Compound  Space group  System  Method  Remark  Result
the aqueous oxidation of the Si-Si bond of Si(SiH3)2F-SiH3 (a cluster model of silicon) by ClO⁻  -  3 further explicit waters, etchant at 1 mol/L, multistep oxidation  PBE0-D3(BJ)/SMD//B3LYP-D4  this method missed its lab check; the change with temperature is unreliable; rough, as its top isn't a saddle; only the oxidant's O transfer was searched, and its Cl transfer may be much faster  log10(k_Eyring/s⁻¹) per bond at 80 °C with 1 mol/L etchant 5.4
α-gallium mononitride  -  tin at the gallium position paired with oxygen at the nitrogen position, charge 0, Cs symmetry, local vibrational mode: the only one, in a phonon gap  r²SCAN  -  kinetic energy distribution (KED) fraction for the O atom in the defect 0.24; squared amplitude of the normalised mass-weighted eigenvector on a Ga atom 1.91 Å from the defect O, larger of 2 such values 0.13; fraction of the mode's kinetic energy on a Ga atom 1.91 Å from the defect's O atom (smaller fraction of 2 such atoms) 0.12; fractional contribution to the mode kinetic energy from a Ga neighbour 1.89 Å away from the O of the defect 0.08; inclination to the c axis of the motion of the oxygen atom in the defect 69 deg
amorphous ZrF4  -  reaction Zr(PMe3)2* + 4 F* → Zr vacancy + ZrF4(PMe3)2(g) at a top Zr atom (originally bonded to 6 F), 1.39 nm² cell  rev-vdW-DF2//r2SCAN+rVV10  not checked against measurements; a state may be metastable; one site of one small amorphous model  energy cost of releasing the etch product from the surface into the gas phase 2.96 eV
breaking of the Al-O bond in a cluster model of Al2O3, AlCl2(H2O)-OAl(OH)2(H2O), on reaction with HF in the aqueous phase  -  3 additional explicit waters, etchant concentration 1 mol/L, via initial coordination of the entering group to the metal  PBE0-D3(BJ)/SMD//B3LYP-D4  this method missed its lab check; the metal has fewer neighbors than in many solids, so may react far more easily than its film; the metal may hold too few waters; ωB97M-V's barriers on metals are below measured ones; forms with a further bridge, which can be much lower, were left out  Gibbs energy of activation at 25 °C taken as the largest increase from the reactants or any preceding minimum 47.8 kJ/mol; log10(k_Eyring/s⁻¹) per bond at 25 °C with 1 mol/L etchant 4.4
aqueous half-reaction [PtCl2(OH)2(H2O)2] + 2 e⁻ ⇌ [PtCl2(OH)2]²⁻ + 2 H2O  -  -  r2SCAN-D4/SMD//B3LYP-D4 with no outer waters and a literature proton hydration energy  the same calculation in ωB97M-V/SMD missed its lab check; the method's mean absolute error on like measurements is 0.26 V  standard half-cell reduction potential versus SHE 0.47 V
the second transition state in the aqueous cleavage of the Si-Cl bond of SiH(SiH3)2-Cl (a cluster model of silicon after a halogen's etch) by HF  -  3 further explicit waters, etchant at 1 mol/L, associative path; at this point: H transfer  B3LYP-D4/C-PCM  -  interatomic distance r(Si-Cl) for the bond to the departing group 2.853 Å; imag. freq. (abs. value) 203 1/cm
O vacancy with 2 added H atoms near the amorphous La2O3/amorphous SiO2 interface  -  a-SiO2 side of interface 1, d = 6.0 Å  HISS  one site in one model; the passivant doesn't stay bonded at the defect; not checked against measurements  Eb relative to 2 free H atoms (positive if bound), at fixed charge q = +2 6.53 eV
Zn_3/ML-MoS2 (ML = monolayer)  -  minimum-energy configuration found, non-reacted with the surface  r2SCAN+rVV10  this method missed its lab check  −E_form per atom of the adsorbed cluster, relative to isolated adatoms (positive = stable) 0.28 eV; energy cost of splitting off one atom as an isolated adatom 0.60 eV; energy per atom relative to the bulk metal 1.21 eV; energy released per atom on forming the adsorbed cluster from free gas-phase atoms (positive if exothermic) 0.48 eV
hydroxyl-covered monoclinic ZrO2(-111) with a bridging OH density of 4.5 × 10¹⁴ cm⁻²  -  Sn atom (bonded to 4 N, and to O of the surface) of intact adsorbed Sn(NMe2)4, θ = 0.75 nm⁻²  HSE06 ΔSCF on r2SCAN+rVV10 geometries  its lab check passed, but had no case like this; its calibration, in a metal, may not carry over; a bond of the surface opens  Sn 3d5/2 core-level binding energy (CLBE, from the surface's pre-adsorption vacuum level, aligned to one measured peak) 491.12 eV
near-interfacial O vacancy in the am-Al2O3/ZnO(11-20) heterostructure  -  0.5 angstroms inside the ZnO from interface 1, at a site with 1 Al and 3 Zn bonds  r²SCAN  one site in one model; shallow levels aren't counted  energetically favoured charge state with EF at the top of the ZnO valence band 2 e; stable charge state at the CBM of ZnO 0.00 e
rhombohedral ZnInGaO4 (IGZO)  R3m, No. 160  potassium at the indium position, ordered approximant, net defect charge -2 e  GGA-PBEsol  its small supercell probably lowers the symmetry  on-site force constant of K along the softest direction 3.5 eV/Å²; on-site force constant of K along the intermediate principal axis 8.9 eV/Å²; K self-force constant along the stiffest principal axis 8.9 eV/Å²
reaction Hf(MeCp)2* + H* → Hf(MeCp)* + MeCpH* on Si-terminated HfSi(210) (axes b < c < a)  -  MeCpH: 1-methylcyclopentadiene  harmonic transition-state theory on rev-vdW-DF2  this method missed its lab check on barriers; a lower minimum lies just before the saddle; only an estimate, as no saddle converged  log₁₀(k1/s⁻¹), forward step, per site with θ = 1 for each adsorbed reactant, T = 200 °C 6.6; log₁₀(k1/s⁻¹), forward step, per site with θ = 1 for each adsorbed reactant, T = 300 °C 7.7; log₁₀(k1/s⁻¹), forward step, per site with θ = 1 for each adsorbed reactant, T = 400 °C 8.5